compound  symmetry  method  formation energy per atom [eV/atom]
TmIr4B4  P42/n  DFT (r2SCAN)  -0.6
Ti2ReGa5  P4/mmm  DFT (r2SCAN)  -0.3